Simulation summary

PdPt2NiGe2 (space group P3m1, trigonal) was studied in LAK, where its electronic density of states near the Fermi level (within about 0.2 eV) equals 0.354 states/eV per atom.
Au5Al (space group P4/mmm, tetragonal) (under biaxial strain of +1.6% in the (001) plane) was studied in HSE (remark: doubtful: it relaxed to a cell whose proportions differ from the given one's by over 8%), where its electronic density of states near the Fermi level (within about 0.2 eV) equals 0.244 states/eV per atom, its elastic strain energy equals 2.208 meV atom⁻¹ and its mean in-plane stress (negative in compression) equals 1.430 GPa.
Sr5Ag (space group P4/mmm, tetragonal) (under biaxial strain of -1% in the (100) plane) was studied in LDA, where its electronic density of states near the Fermi level (within about 0.2 eV) equals 0.755 states/eV per atom, its elastic strain energy equals 1.395 meV atom⁻¹ and its mean in-plane stress (negative in compression) equals -0.581 GPa.
Hf2ZrSe4Te2 (space group P-3m1, trigonal) was studied in SCAN+rVV10, where its electronic density of states near the Fermi level (within about 0.2 eV) equals 0.147 states/eV per atom.
Within GGA-PBEsol, WZnAl2 (space group I4/mmm, tetragonal) is found to have an electronic density of states near the Fermi level (within about 0.2 eV) of 0.084 states/eV per atom.
Within AM05, SrPdSn3 (space group I4mm, tetragonal) is found to have an electronic density of states near the Fermi level (within about 0.2 eV) of 0.344 states/eV per atom.
Within r²SCAN, ZrTi2N3 (space group I4/mmm) is found to have an electronic density of states near the Fermi level (within about 0.2 eV) of 0.380 states/eV per atom.
Within HSE, Sr2WTiO6 (space group C2/m) (-1.6% uniaxial strain along [100]) is found to have an electronic density of states near the Fermi level (within about 0.2 eV) of 0.240 states/eV per atom, an elastic strain energy of 2.401 meV atom⁻¹ and a σ (uniaxial, tension positive) of -3.940 GPa.